Calculated properties

- TiVO4 in Pmma, No. 51, (001)-oriented surface, d_slab = 9.4 Å: HSE06 ionization energy 6.15 eV
- NaLi4NBr2 in R-3m, No. 166, (11-20)-oriented surface, d_slab = 7.6 Å: r²SCAN+D3(BJ)-ATM ionization energy 3.48 eV
- zinc(II) oxide (ZnO) in R3m, No. 160, (11-20)-oriented surface, d_slab = 9.7 Å: r²SCAN+D3(BJ)-ATM ionization energy 6.16 eV; vs expt.: ZnO (P63mc): ionisation energy = 7.82 eV (photothreshold)
- RbGeO6I in P312, No. 149, (11-20)-oriented surface, d_slab = 7.6 Å: HSE06 ionization energy 7.41 eV
- Ag2HgGeSe3Te in Cm, No. 8, (010)-oriented surface, d_slab = 8.4 Å: r2SCAN ionization energy 5.86 eV
- PtSSe in Cm, No. 8, free-standing 2D crystal, 2-layer-thick film: rVV10 (remark: doubtful) ionization energy 5.52 eV
- MgMn2F6 in R-3, (0001) surface, 5.1 Å film: HSE06 ionization energy 7.88 eV
- Ge2Si in P21, No. 4, (100)-oriented surface, slab thickness 11.7 Å, H-passivated: HLE17 ionization energy 6.33 eV